According to r2SCAN+U, a chemically disordered alloy of Sr0.375Ca0.625V4O9 [P4/n, no. 85] has a mean nearest-neighbour Ca–O distance of 2.45 Å and a mean nearest-neighbour Sr–O distance of 2.55 Å.